Compound	Space group	Functional	Net moment with spins free to turn [μB per formula unit]
trigonal AlGaInMnO<sub>6</sub>	P31m	r2SCAN, by a search for non-collinear orders	0.00
tetragonal FeMn<sub>2</sub>Ge	P4/mmm	r2SCAN, by a search for non-collinear orders	4.77